Relaxed structures from a DFT study of these cases:
- a Ga vacancy with added 3 H near the interface of Al2SiO5 on GaN(0001)
- a Ga vacancy near the interface of Al2SiO5 on GaN(0001)

They can include metastable forms and reference structures, such as a clean host or a free molecule. Learned potentials proposed many of the starting structures, and made any amorphous part.

A periodic cell (Al30Ga74H7N75O76Si15, charge +4, net moment 2 μB), relaxed in r2SCAN:
277
Lattice="11.4785 0 0 -0.4415 11.47 0 0.5053 -0.5656 23.5528" pbc="T T T"
N 8.135 5.525 0.036
N 3.621 0.928 0.064
N 0.505 1.672 0.097
N 2.72 3.954 0.09
N 10.331 7.833 0.057
N 1.035 10.128 0.064
N 9.43 10.88 0.081
Ga 8.501 0.711 0.527
Ga 5.423 1.472 0.512
N 4.995 6.289 0.464
Ga 6.826 6.853 0.545
Ga 3.598 7.588 0.504
Ga 7.602 3.729 0.584
Ga 4.521 4.425 0.566
Ga 1.454 5.294 0.65
Ga 9.924 6.003 0.628
Ga 5.907 9.84 0.572
Ga 2.839 10.579 0.643
Ga 2.276 2.189 0.725
Ga 10.74 3.005 0.706
Ga 0.612 8.333 0.688
Ga 8.993 9.087 0.703
Ga -0.289 11.381 0.741
Ga 4.998 6.307 2.433
N 8.502 0.687 2.505
N 5.427 1.444 2.501
N 7.621 3.74 2.547
N 5.872 9.888 2.532
N 10.721 2.986 2.642
N 4.526 4.442 2.594
N 1.456 5.297 2.608
N 9.864 6.033 2.587
N 6.84 6.838 2.59
N 3.593 7.614 2.57
N 0.581 8.33 2.623
N 8.996 9.112 2.625
N 2.782 10.626 2.599
N 2.318 2.196 2.652
N -0.311 11.38 2.662
Ga 6.744 0.191 3.185
Ga 3.672 0.932 3.225
Ga 8.94 2.463 3.201
Ga 5.862 3.217 3.202
Ga 2.767 3.997 3.233
Ga 8.093 5.512 3.192
Ga 7.206 8.637 3.175
Ga 4.109 9.352 3.21
Ga 9.386 10.901 3.239
Ga 0.557 1.696 3.28
Ga 11.176 4.771 3.255
Ga 1.899 7.063 3.272
Ga 10.294 7.816 3.251
Ga 1.027 10.11 3.27
H 4.692 6.189 4.39
N 7.182 8.653 5.126
N 6.74 0.187 5.155
N 3.646 0.93 5.197
N 0.547 1.69 5.23
N 8.941 2.458 5.17
N 5.853 3.21 5.172
N 2.739 3.984 5.2
N 11.152 4.766 5.213
N 8.053 5.511 5.178
N 1.874 7.061 5.23
N 10.269 7.818 5.216
N 4.09 9.356 5.188
N 0.997 10.106 5.229
N 9.382 10.891 5.196
N 4.914 6.264 5.376
Ga 6.745 6.855 5.565
Ga 8.498 0.68 5.822
Ga 5.409 1.429 5.814
Ga 2.31 2.195 5.836
Ga 10.704 2.974 5.816
Ga 7.613 3.715 5.799
Ga 4.5 4.414 5.828
Ga 1.439 5.275 5.843
Ga 9.819 6.033 5.821
Ga 8.948 9.108 5.811
Ga 5.844 9.888 5.805
Ga 2.758 10.623 5.85
Ga 11.585 -0.094 5.851
Ga 3.604 7.618 5.861
Ga 0.551 8.332 5.872
N 6.624 7.189 7.497
N 11.577 -0.101 7.825
N 8.502 0.645 7.797
N 5.378 1.429 7.782
N 2.295 2.188 7.815
N 10.713 2.973 7.782
N 7.626 3.625 7.77
N 4.46 4.346 7.762
N 1.44 5.284 7.809
N 9.805 6.018 7.789
N 3.578 7.644 7.8
N 0.556 8.324 7.849
N 8.966 9.108 7.786
N 5.81 9.94 7.775
N 2.731 10.606 7.831
H 4.796 5.25 8.095
H 4.303 7.017 8.138
N 6.451 6.217 8.294
Ga 6.718 0.214 8.424
Ga 3.621 0.913 8.433
Ga 0.528 1.679 8.427
Ga 8.984 2.4 8.406
Ga 5.843 3.179 8.404
Ga 2.703 3.97 8.441
Ga 11.167 4.748 8.411
Ga 10.258 7.808 8.431
Ga 7.192 8.799 8.419
Ga 8.172 5.309 8.468
Ga 1.877 7.049 8.487
Ga 4.083 9.38 8.474
Ga 0.969 10.118 8.503
Ga 9.388 10.869 8.469
N 7.129 8.551 10.328
N 6.702 0.183 10.398
N 3.609 0.894 10.416
N 0.491 1.677 10.397
N 8.969 2.452 10.382
N 5.805 3.237 10.353
N 2.738 3.99 10.394
N 11.186 4.756 10.377
N 8.107 5.469 10.383
N 1.963 7.049 10.449
N 10.301 7.79 10.386
N 4.091 9.289 10.418
N 0.932 10.141 10.523
N 9.305 10.832 10.46
O 4.929 6.24 10.784
Ga 2.263 2.187 10.926
Ga 7.597 3.693 10.875
Ga 6.757 6.751 10.868
Ga 8.458 0.691 11.016
Ga 5.356 1.432 10.972
Ga 10.713 2.998 11.03
Ga 1.457 5.28 11.027
Ga 9.858 6.024 10.956
Ga 0.582 8.304 11.019
Ga 5.835 9.857 11.013
Ga 11.47 -0.063 11.12
Ga 4.476 4.428 11.092
Ga 8.908 9.005 11.072
Ga 2.756 10.57 11.096
Ga 3.653 7.6 11.242
H 8.884 8.673 12.563
O 7.447 3.752 12.729
O 2.166 2.087 12.784
O 9.719 5.626 12.794
O 6.919 6.54 12.765
O 0.909 8.021 12.837
O 5.795 9.822 12.833
O 3.062 10.172 12.834
O 8.236 1.08 12.871
O 5.351 1.705 12.857
O 11.081 3.21 12.936
O 4.097 4.136 12.901
O 1.272 5.466 12.928
O 10.989 0.478 12.953
O 3.838 7.247 13.179
Al 6.976 2.195 13.439
Al 8.037 5.277 13.395
Al 11.184 4.888 13.516
Al 0.57 1.823 13.586
Al 3.751 2.031 13.67
Al 2.18 6.719 13.909
Al 5.638 7.087 13.903
Al 9.46 0.366 13.987
O 8.142 10.266 14.078
Si 0.326 8.681 14.219
Si 6.5 9.961 14.24
O 0.911 10.181 14.257
Si 2.557 10.561 14.302
Si 4.191 4.642 14.442
O 10.253 8.433 14.512
O 3.257 0.65 14.58
O 6.737 8.35 14.718
O 5.457 5.566 14.751
Al 8.648 8.825 14.998
O 7.122 2.418 15.095
O 4.005 3.131 15.107
O 8.394 5.039 15.051
O 2.909 5.465 15.093
O 1.096 7.545 15.171
O 0.678 1.801 15.277
O 11.091 5.262 15.265
O 5.918 10.912 15.366
O 9.599 0.821 15.608
O 3.148 9.825 15.613
Si 9.63 4.887 16.013
Al 1.026 0.749 16.565
Si 6.62 2.509 16.57
O 9.96 3.403 16.637
Al 11.534 6.795 16.572
O 8.678 9.302 16.598
O 5.245 1.635 16.827
Al 3.503 2.427 16.8
O 0.67 10.51 16.784
O 1.843 3.503 16.886
Al 6.128 -0.046 17.01
Al 2.776 5.077 16.963
O 9.711 6.206 17.003
O 2.687 0.895 17.222
Al 9.424 1.464 17.182
Al 2.76 10.563 17.169
O 6.697 3.93 17.251
Al 11.674 3.24 17.373
O 1.486 6.202 17.44
O 7.535 1.4 17.505
O 3.911 6.609 17.487
O 6.794 6.875 17.64
O 11.196 8.158 17.609
O 4.018 3.916 17.72
O 11.321 1.439 17.835
Si 0.455 9.483 18.025
O 4.324 10.793 18.024
Si 8.273 9.731 18.065
O 6.672 10.18 18.059
O 2.1 9.122 18.188
Al 8.474 6.748 18.295
Si 5.336 6.913 18.278
O 9.417 -0.229 18.378
Al 2.486 7.38 18.407
Al 5.553 4.066 18.552
O 11.282 4.176 18.79
O 9.191 2.537 19.015
O 8.52 8.413 18.978
O 4.85 8.215 19.115
Al 5.303 9.888 19.169
O 11.369 10.332 19.243
Al 10.845 0.265 19.285
O 8.79 5.262 19.266
O 5.397 5.636 19.361
Al 7.585 1.869 19.476
Si 9.825 4.055 19.46
O 6.19 2.902 19.669
O 2.24 6.944 20.016
O 7.24 0.346 20.241
O 10.72 0.981 20.94
O 5.43 9.998 20.971
O 10.287 3.745 21.068
Al 5.652 6.004 21.088
O 7.864 2.46 21.275
O 1.475 2.57 21.317
O 2.426 4.711 21.308
O 9.462 7.233 21.3
O 6.4 7.55 21.264
O 8.107 9.853 21.327
O 1.79 -0.358 21.357
O 0.298 8.636 21.443
O 2.98 9.07 21.366
O 4.652 2.49 21.452
Si 6.237 2.999 21.547
O 0.423 6.031 21.456
Si 2.442 6.342 21.488
Si 6.823 10.793 21.484
Al 0.553 4.216 21.593
O 4.119 6.691 21.609
Al 8.016 8.137 21.622
Al 4.63 8.491 21.637
Al 9.55 2.203 21.676
O 6.376 4.599 21.651
Al 0.881 1.006 21.795
Al 3.116 3.171 21.793
Si 1.563 9.601 21.839
Si 10.95 7.299 21.853
H 4.068 0.373 22.596
H 8.638 4.968 22.567
H 9.937 10.254 22.613
N 7.221 -0.357 23.258
N 6.373 2.663 23.414
N 2.331 6.522 23.377
N 9.51 1.939 23.508
N 11.722 4.161 23.511
N 7.797 8.057 23.543
N 4.672 8.777 23.523

A periodic cell (Al30Ga74H7N75O76Si15, charge +3, net moment 3 μB), relaxed in r2SCAN:
277
Lattice="11.4785 0 0 -0.4415 11.47 0 0.5053 -0.5656 23.5528" pbc="T T T"
N 3.6 0.926 0.039
N 8.098 5.544 0.043
N 10.302 7.846 0.035
N 1.01 10.138 0.034
N 0.482 1.668 0.051
N 2.702 3.951 0.071
N 9.404 10.884 0.059
Ga 8.481 0.735 0.478
Ga 5.399 1.477 0.5
Ga 7.58 3.726 0.537
N 4.968 6.287 0.514
Ga 3.591 7.583 0.521
Ga 10.702 3.006 0.637
Ga 4.492 4.44 0.587
Ga 1.437 5.29 0.623
Ga 9.905 6.005 0.593
Ga 6.785 6.857 0.574
Ga 5.883 9.848 0.553
Ga 2.82 10.576 0.605
Ga 2.25 2.185 0.693
Ga 0.591 8.339 0.651
Ga 8.969 9.096 0.695
Ga -0.313 11.387 0.712
N 8.486 0.687 2.47
N 5.415 1.435 2.488
N 7.612 3.732 2.508
Ga 4.966 6.3 2.541
N 5.866 9.886 2.517
N 2.301 2.19 2.621
N 10.706 2.975 2.589
N 4.508 4.437 2.619
N 1.449 5.286 2.577
N 9.859 6.034 2.55
N 6.814 6.833 2.607
N 3.577 7.622 2.59
N 0.564 8.337 2.585
N 8.972 9.112 2.615
N 2.765 10.634 2.563
N -0.327 11.379 2.635
Ga 6.737 0.187 3.167
Ga 3.657 0.933 3.201
Ga 0.543 1.696 3.249
Ga 8.93 2.459 3.164
Ga 5.86 3.208 3.173
Ga 2.747 3.984 3.215
Ga 11.165 4.756 3.202
Ga 8.089 5.505 3.151
Ga 1.868 7.055 3.225
Ga 10.28 7.816 3.211
Ga 7.187 8.623 3.182
Ga 4.097 9.376 3.174
Ga 1.017 10.115 3.236
Ga 9.369 10.905 3.211
N 6.735 0.173 5.142
N 8.942 2.444 5.133
N 5.86 3.209 5.144
N 8.101 5.487 5.108
N 7.184 8.634 5.136
N 4.089 9.391 5.142
N 3.648 0.933 5.173
N 0.559 1.683 5.205
N 2.746 3.968 5.18
N 11.172 4.736 5.157
N 1.847 7.04 5.17
N 10.27 7.818 5.169
N 1.004 10.111 5.198
N 9.379 10.895 5.168
N 4.983 6.313 5.671
Ga 6.859 6.829 5.657
Ga 3.568 7.65 5.722
Ga 11.583 -0.096 5.825
Ga 8.49 0.677 5.806
Ga 5.409 1.428 5.794
Ga 2.32 2.182 5.839
Ga 10.704 2.957 5.784
Ga 7.628 3.718 5.754
Ga 4.506 4.423 5.758
Ga 1.444 5.251 5.806
Ga 9.86 6.016 5.757
Ga 0.549 8.333 5.817
Ga 8.955 9.112 5.779
Ga 5.844 9.87 5.8
Ga 2.76 10.637 5.837
H 5.016 6.362 6.695
N 7.042 6.867 7.605
N 10.713 2.939 7.745
N 7.625 3.704 7.716
N 4.477 4.377 7.747
N 9.878 6.004 7.708
N 3.434 7.745 7.669
N 8.957 9.09 7.742
N 11.563 -0.118 7.799
N 8.478 0.658 7.775
N 5.394 1.443 7.755
N 2.325 2.153 7.824
N 1.454 5.233 7.762
N 0.563 8.33 7.779
N 5.829 9.855 7.777
N 2.748 10.617 7.823
H 4.695 5.301 8.124
Ga 8.126 5.462 8.312
Ga 6.698 0.191 8.417
Ga 0.536 1.659 8.412
Ga 8.957 2.435 8.377
Ga 5.872 3.203 8.352
Ga 2.721 3.941 8.443
Ga 11.171 4.711 8.367
Ga 1.843 7.002 8.425
Ga 10.271 7.795 8.352
Ga 7.187 8.614 8.364
Ga 9.353 10.86 8.438
Ga 3.685 0.908 8.502
Ga 4.082 9.349 8.468
Ga 0.973 10.11 8.452
N 8.104 5.504 10.227
N 6.66 0.145 10.347
N 8.955 2.446 10.342
N 5.861 3.36 10.296
N 11.176 4.709 10.317
N 1.882 7.001 10.347
N 10.293 7.767 10.286
N 7.186 8.496 10.301
N 0.521 1.65 10.38
N 2.744 3.945 10.402
N 4.058 9.265 10.431
N 9.284 10.827 10.421
N 3.67 0.82 10.476
N 0.898 10.101 10.48
H 5.686 2.398 10.565
N 4.934 6.229 10.689
Ga 2.315 2.127 10.938
Ga 7.664 3.772 10.877
Ga 9.855 6.001 10.86
Ga 6.778 6.72 10.87
Ga 5.902 9.739 10.861
Ga 8.403 0.686 10.977
Ga 10.712 2.961 10.993
Ga 1.43 5.241 10.996
Ga 0.54 8.255 10.952
Ga 8.948 8.987 11.021
Ga 2.67 10.507 11.049
Ga 11.449 -0.083 11.068
Ga 4.465 4.429 11.125
Ga 3.57 7.522 11.17
Ga 5.244 0.49 11.72
H 9.029 8.591 12.492
O 5.88 10.471 12.582
O 7.57 3.867 12.71
O 9.802 5.682 12.706
O 6.855 6.437 12.675
O 8.303 1.098 12.837
O 2.213 2.115 12.796
O 0.916 8.159 12.758
O 3.372 10.815 12.811
O 11.055 0.381 12.902
O 5.433 1.881 12.9
O 11.075 3.149 12.894
O 1.183 5.44 12.879
O 4.126 4.177 12.974
O 3.515 7.166 12.958
Al 7.132 2.32 13.445
Al 0.585 1.776 13.535
Al 11.135 4.82 13.505
Al 8.204 5.468 13.513
Al 3.811 2.348 13.678
Al 2.094 6.676 13.825
Al 9.482 0.2 13.886
O 8.074 10.112 13.924
Si 6.412 10.13 14.084
Si 0.536 8.868 14.17
Al 6.358 7.085 14.283
O 1.422 10.214 14.3
O 10.484 9.079 14.432
Si 2.892 10.913 14.393
Si 4.257 4.827 14.497
O 5.87 8.69 14.498
O 8.135 7.099 14.591
O 3.437 0.999 14.74
O 5.544 5.664 14.85
Al 8.844 8.7 14.813
O 8.719 4.519 14.888
O 6.431 -0.24 15.14
O 7.149 2.404 15.109
O 2.906 5.551 15.106
O 1.078 7.581 15.092
O 0.743 1.696 15.202
O 4.086 3.328 15.201
O 11.188 5.234 15.269
O 9.665 0.751 15.471
O 3.557 10.327 15.818
Si 9.752 4.755 16.028
O 8.571 9.296 16.373
Al 11.541 6.762 16.468
Al 1.031 0.817 16.598
Si 6.659 2.464 16.585
Al 5.613 -0.317 16.671
O 5.286 1.555 16.847
Al 3.573 2.404 16.767
O 10.074 3.361 16.838
O 0.754 10.555 16.794
O 1.741 3.507 16.926
O 9.703 6.122 16.946
Al 9.459 1.384 17.017
Al 2.728 5.045 16.958
O 6.562 3.935 17.178
O 2.65 0.977 17.341
O 1.443 6.201 17.431
O 11.109 8.172 17.406
Al 2.646 10.651 17.387
O 3.885 6.644 17.546
O 6.742 6.85 17.536
O 7.747 1.651 17.559
Al 11.689 3.246 17.683
O 3.938 3.894 17.782
Si 8.133 9.745 17.81
O 6.526 10.207 17.75
O 11.287 1.405 17.881
Si 0.377 9.443 17.942
O 9.358 -0.256 18.223
Al 8.429 6.768 18.171
O 2.013 9.068 18.167
O 4.196 10.831 18.208
Si 5.336 6.974 18.287
Al 2.444 7.349 18.41
Al 5.514 4.082 18.535
O 8.416 8.47 18.787
O 11.298 4.167 19.103
O 4.989 8.315 19.124
Al 5.423 10.063 19.191
O 11.266 10.246 19.175
Al 10.735 0.174 19.254
O 8.775 5.338 19.253
Al 7.527 1.81 19.418
O 9.174 2.581 19.439
O 5.421 5.666 19.35
Si 9.755 4.137 19.636
O 6.185 2.92 19.657
O 7.104 0.163 20.013
O 2.225 6.939 20.022
O 10.68 0.923 20.902
O 5.387 9.995 21.039
Al 5.67 5.974 21.083
O 1.769 -0.363 21.296
O 7.67 2.136 21.343
O 1.412 2.573 21.289
O 10.144 3.869 21.265
O 2.386 4.709 21.302
O 9.436 7.287 21.262
O 6.393 7.528 21.291
O 8.076 9.872 21.307
O 4.593 2.465 21.421
O 0.388 6.053 21.447
O 0.266 8.656 21.419
O 2.953 9.032 21.367
Al 9.451 2.191 21.523
Si 6.177 2.948 21.539
Si 2.443 6.337 21.492
Si 6.778 10.802 21.459
Al 0.494 4.237 21.558
O 6.391 4.551 21.636
O 4.122 6.657 21.595
Al 7.986 8.156 21.642
Al 4.619 8.465 21.604
Al 0.836 0.992 21.745
Al 3.064 3.163 21.773
Si 10.92 7.321 21.831
Si 1.544 9.603 21.809
H 4.059 0.379 22.57
H 8.604 4.994 22.575
H 9.919 10.25 22.592
N 7.197 -0.341 23.233
N 9.48 1.946 23.418
N 6.316 2.678 23.431
N 2.323 6.525 23.368
N 11.715 4.173 23.496
N 7.774 8.061 23.55
N 4.651 8.763 23.513

A periodic cell (Al30Ga74H7N75O76Si15, charge +1, net moment 1 μB), relaxed in r2SCAN:
277
Lattice="11.4785 0 0 -0.4415 11.47 0 0.5053 -0.5656 23.5528" pbc="T T T"
N 3.602 0.924 0.041
N 8.101 5.542 0.037
N 10.304 7.844 0.036
N 1.013 10.136 0.036
N 0.482 1.664 0.053
N 2.702 3.949 0.075
N 9.405 10.881 0.06
Ga 8.483 0.733 0.489
Ga 5.401 1.476 0.51
Ga 7.58 3.726 0.545
N 4.968 6.285 0.513
Ga 3.594 7.581 0.542
Ga 10.703 3.003 0.648
Ga 4.493 4.44 0.602
Ga 1.44 5.289 0.636
Ga 9.903 6.003 0.607
Ga 6.785 6.854 0.583
Ga 5.885 9.842 0.565
Ga 2.824 10.573 0.619
Ga 2.251 2.182 0.703
Ga 0.593 8.336 0.662
Ga 8.967 9.093 0.705
Ga -0.312 11.384 0.723
N 8.489 0.686 2.471
N 5.417 1.431 2.488
N 7.614 3.732 2.506
N 5.869 9.88 2.517
N 2.303 2.187 2.623
N 10.708 2.974 2.591
N 4.509 4.432 2.613
N 1.451 5.286 2.58
N 9.861 6.033 2.553
Ga 4.974 6.297 2.571
N 6.821 6.832 2.589
N 3.578 7.62 2.585
N 0.567 8.335 2.588
N 8.974 9.109 2.615
N 2.768 10.63 2.567
N -0.325 11.376 2.638
Ga 6.74 0.181 3.182
Ga 3.66 0.93 3.217
Ga 8.93 2.46 3.179
Ga 5.863 3.207 3.189
Ga 2.75 3.982 3.232
Ga 11.165 4.758 3.22
Ga 8.086 5.509 3.176
Ga 1.872 7.054 3.245
Ga 10.281 7.814 3.232
Ga 7.189 8.613 3.208
Ga 4.101 9.371 3.197
Ga 9.37 10.9 3.228
Ga 0.545 1.694 3.266
Ga 1.02 10.111 3.255
N 6.738 0.169 5.144
N 8.945 2.444 5.135
N 5.863 3.205 5.142
N 8.107 5.487 5.107
N 7.191 8.634 5.136
N 4.092 9.385 5.147
N 3.651 0.929 5.176
N 0.562 1.681 5.21
N 2.747 3.964 5.181
N 11.176 4.737 5.162
N 1.849 7.041 5.175
N 10.273 7.818 5.176
N 1.008 10.11 5.205
N 9.385 10.894 5.173
N 4.979 6.305 5.593
Ga 11.586 -0.098 5.845
Ga 8.493 0.677 5.819
Ga 5.415 1.429 5.808
Ga 10.707 2.959 5.8
Ga 7.629 3.726 5.774
Ga 4.513 4.436 5.771
Ga 1.45 5.252 5.825
Ga 9.856 6.014 5.788
Ga 6.885 6.835 5.765
Ga 3.584 7.631 5.751
Ga 0.552 8.328 5.841
Ga 8.951 9.108 5.811
Ga 5.852 9.858 5.823
Ga 2.327 2.183 5.855
Ga 2.769 10.629 5.858
H 5.087 6.366 6.622
N 6.874 6.818 7.642
N 7.633 3.711 7.717
N 4.484 4.38 7.735
N 9.879 5.998 7.722
N 3.441 7.741 7.673
N 11.573 -0.113 7.809
N 8.487 0.665 7.778
N 5.403 1.44 7.758
N 2.333 2.158 7.829
N 10.721 2.941 7.751
N 1.459 5.234 7.769
N 0.566 8.328 7.791
N 8.96 9.102 7.756
N 5.842 9.85 7.782
N 2.757 10.618 7.831
H 4.737 5.292 8.137
Ga 8.054 5.536 8.295
Ga 7.174 8.512 8.347
Ga 6.706 0.177 8.415
Ga 0.545 1.665 8.421
Ga 8.954 2.452 8.379
Ga 5.875 3.216 8.354
Ga 2.744 3.956 8.449
Ga 11.167 4.725 8.373
Ga 1.867 7.004 8.445
Ga 10.261 7.793 8.356
Ga 9.352 10.851 8.443
Ga 3.695 0.907 8.504
Ga 4.098 9.327 8.474
Ga 0.982 10.106 8.46
N 8.089 5.513 10.223
N 6.671 0.144 10.346
N 8.956 2.45 10.343
N 5.856 3.358 10.291
N 11.171 4.715 10.325
N 10.293 7.769 10.291
N 7.191 8.481 10.31
N 0.525 1.651 10.389
N 2.737 3.941 10.401
N 4.89 6.233 10.446
N 1.877 7.012 10.362
N 4.062 9.27 10.436
N 9.287 10.828 10.424
N 3.671 0.819 10.479
N 0.904 10.101 10.49
H 5.66 2.409 10.579
Ga 9.826 6.003 10.843
Ga 6.654 6.683 10.822
Ga 5.909 9.724 10.844
Ga 2.326 2.139 10.934
Ga 7.653 3.787 10.856
Ga 8.41 0.69 10.966
Ga 10.711 2.968 10.983
Ga 4.479 4.539 11.049
Ga 1.436 5.25 10.982
Ga 0.542 8.251 10.955
Ga 8.93 8.97 11.017
Ga 2.685 10.493 11.048
Ga 11.452 -0.087 11.059
Ga 3.651 7.452 11.137
Ga 5.256 0.499 11.695
H 9.094 8.643 12.504
O 5.869 10.474 12.577
O 7.59 3.862 12.7
O 9.811 5.691 12.705
O 6.889 6.44 12.657
O 8.308 1.097 12.836
O 2.218 2.11 12.8
O 0.887 8.178 12.779
O 3.362 10.849 12.827
O 11.059 0.379 12.905
O 5.443 1.873 12.904
O 11.078 3.153 12.9
O 4.126 4.186 12.949
O 1.186 5.455 12.877
O 3.503 7.202 12.964
Al 7.14 2.327 13.431
Al 0.587 1.777 13.522
Al 11.144 4.831 13.483
Al 8.204 5.483 13.482
Al 3.826 2.38 13.649
Al 2.085 6.714 13.801
Al 9.484 0.199 13.874
O 8.068 10.12 13.927
Si 6.404 10.132 14.073
Al 6.366 7.089 14.231
Si 0.529 8.894 14.187
O 1.419 10.241 14.324
Si 2.888 10.95 14.396
Si 4.248 4.858 14.454
O 5.877 8.691 14.499
O 10.485 9.115 14.488
O 8.14 7.112 14.604
O 3.445 1.042 14.765
O 5.526 5.696 14.841
Al 8.835 8.708 14.808
O 8.682 4.54 14.889
O 6.43 -0.247 15.145
O 7.159 2.394 15.104
O 2.89 5.559 15.091
O 1.072 7.601 15.108
O 0.731 1.673 15.194
O 4.097 3.356 15.183
O 11.173 5.239 15.26
O 9.659 0.736 15.47
O 3.55 10.351 15.824
Si 9.735 4.763 16.008
O 8.567 9.296 16.379
Al 11.539 6.762 16.458
Al 1.019 0.802 16.59
Si 6.653 2.46 16.573
Al 5.604 -0.322 16.665
Al 3.568 2.38 16.696
O 5.283 1.546 16.838
O 10.055 3.358 16.813
O 0.745 10.543 16.811
O 1.72 3.502 16.878
Al 2.719 5.029 16.912
O 9.701 6.117 16.949
Al 9.448 1.391 17.002
O 6.546 3.925 17.177
O 2.637 0.973 17.336
O 1.441 6.186 17.421
O 11.112 8.151 17.443
Al 2.637 10.649 17.389
O 3.881 6.637 17.54
O 7.739 1.65 17.558
Al 11.676 3.246 17.642
O 6.743 6.836 17.557
O 3.912 3.867 17.76
Si 8.13 9.741 17.812
O 6.52 10.202 17.761
O 11.276 1.404 17.87
Si 0.375 9.431 17.959
O 9.349 -0.258 18.23
Al 8.432 6.765 18.168
O 2.013 9.059 18.176
O 4.189 10.825 18.213
Si 5.329 6.958 18.285
Al 2.437 7.329 18.402
Al 5.481 4.059 18.524
O 8.415 8.466 18.79
O 11.293 4.161 19.067
O 4.983 8.3 19.123
Al 10.73 0.18 19.247
Al 5.413 10.045 19.188
O 11.26 10.249 19.185
O 8.78 5.338 19.259
O 5.397 5.645 19.347
Al 7.524 1.814 19.415
O 9.173 2.58 19.43
Si 9.763 4.133 19.623
O 6.174 2.913 19.653
O 7.107 0.172 20.026
O 2.221 6.931 20.021
O 10.681 0.925 20.898
O 5.39 9.986 21.033
Al 5.667 5.968 21.076
O 1.769 -0.367 21.298
O 7.675 2.152 21.338
O 1.414 2.57 21.295
O 10.161 3.862 21.251
O 2.386 4.707 21.306
O 9.44 7.29 21.261
O 6.396 7.52 21.282
O 8.075 9.867 21.304
O 4.591 2.465 21.422
O 0.383 6.047 21.447
O 0.272 8.65 21.42
O 2.954 9.032 21.364
Al 9.453 2.192 21.526
Si 6.176 2.948 21.544
Si 2.447 6.335 21.494
Si 6.779 10.798 21.46
Al 0.497 4.235 21.578
O 6.393 4.55 21.63
O 4.123 6.656 21.587
Al 7.986 8.151 21.645
Al 4.619 8.461 21.611
Al 0.835 0.989 21.75
Al 3.064 3.162 21.783
Si 10.922 7.318 21.837
Si 1.546 9.6 21.816
H 4.06 0.375 22.573
H 8.609 4.993 22.57
H 9.92 10.247 22.593
N 7.198 -0.342 23.231
N 9.483 1.945 23.416
N 6.315 2.676 23.428
N 2.325 6.525 23.366
N 11.716 4.172 23.503
N 7.775 8.058 23.545
N 4.652 8.76 23.512
